{"formula": "Cu3Ni6Ru5Co", "sg": "P31m", "xc": "PET-OMat-S (machine-learned potential)", "G_Hill [GPa]": 97.10, "VRH Young's modulus [GPa]": 252.4, "maximum phonon frequency at Γ (simulation cell) [1/cm]": 275.7, "excess enthalpy over a mechanical mixture of P-3m1 Co2Ni2Cu and P-3m1 Ru2Ni2Cu [meV atom⁻¹]": 10.77, "ν (Hill average)": 0.300, "polycrystalline longitudinal sound velocity [km s⁻¹]": 5.798}
{"formula": "Li2CdLa3Pd3", "sg": "Amm2", "xc": "PET-OMAD-S (machine-learned potential)", "G_Hill [GPa]": 19.58, "VRH Young's modulus [GPa]": 52.26, "maximum phonon frequency at Γ (simulation cell) [1/cm]": 341.8, "excess enthalpy over a mechanical mixture of P-62m LiLaPd and P-62m CdLaPd [meV atom⁻¹]": -9.944, "ν (Hill average)": 0.335, "polycrystalline longitudinal sound velocity [km s⁻¹]": 3.300}